Simulation summary

## Th3Si2 (P4/mbm), (310) surface
r2SCAN meta-GGA results
work function: 3.32 eV

## CaNiGa2 (Cmcm)
r2SCAN meta-GGA results
formation energy: -0.53 eV/atom